Simulation summary

| crystal | symmetry | system | method | remark | result | experiment |
|---|---|---|---|---|---|---|
| Au2CdGeS3Se | Cm | - | BLYP | - | hole mass (harmonic mean over directions) 0.444 m_e | - |
| BeMg2Se2Te | P3m1 | - | GGA-PBEsol | - | electron effective mass 0.19 m_e | - |
| Ho2CN2O2 | P-3m1 | at 20 GPa | r²SCAN | - | largest spin moment on one atom 3.899 μB | - |
| O4PtSe | Cmcm | at a pressure of 2.5 GPa | GGA-PBEsol | doubtful: the gap is so narrow that the bands may be inverted | hole mass (harmonic mean over directions) 1.915 m_e | - |
| Co6Ge4Ni | P3m1 | - | optB86b-vdW | - | magnetic moment 0.3 μB/atom | - |
| Pt2Mo-type Ni2V | - | (001) in-plane biaxial strain of +3.6% | r²SCAN | - | longest distance from Ni to its first shell of neighbours 2.593 Å; strain normal to the (001) plane -2.332 % | - |
| Bi2GeTe4 | R-3m | -1.2% [11-20] uniaxial strain | TASK | - | calculated smallest direct gap 1.069 eV | unstrained Bi2GeTe4 (R-3m): band gap = 0.2 eV (0 K) |
| Au2Ga2Pd3 | C2/m | -2% [001] uniaxial strain | r²SCAN | doubtful: the cells may differ in a second way, such as a distortion that only some of them made, so their differences needn't come from the stated change | lattice constant a 8.232 Å; lattice constant b 4.002 Å; density 12.60 g/cm³; mean distance to the nearest neighbour 2.573 Å; shortest distance from Pd to its first shell of neighbours 2.498 Å; longest distance from Pd to its first shell of neighbours 3.387 Å | - |
| Al2C3W5 | R-3m | - | r²SCAN | - | density 13.13 g/cm³; mean distance to the nearest neighbour 2.254 Å; lattice constant a 3.018 Å; lattice constant c 48.53 Å; mean distance from the W site to its first shell of neighbours 2.139 Å | - |
| KNaAl2Ge2 | P4mm | - | optB86b-vdW | - | elastic constant C44 13.72 GPa; Poisson's ratio (Hill average) 0.342 | - |
| Al6BSb7 | R3m | - | HSE | doubtful | calculated smallest direct gap 0.208 eV | - |
| Cu2SiSe2Te | Imm2 | - | r²SCAN | - | calculated smallest direct gap 0.516 eV | - |